PBE gives GaAl2BN4 [Aem2] a density of 4.132 g/cm³, a mean distance to the nearest neighbour of 1.735 Å, a lattice constant a of 6.025 Å, a lattice constant b of 6.028 Å and a lattice constant c of 8.433 Å.
PET-OMAD-S (machine-learned potential) gives Sn2PbSi5 [Cmm2] (remark: without LO-TO splitting) a highest zone-center phonon of 425 cm-1.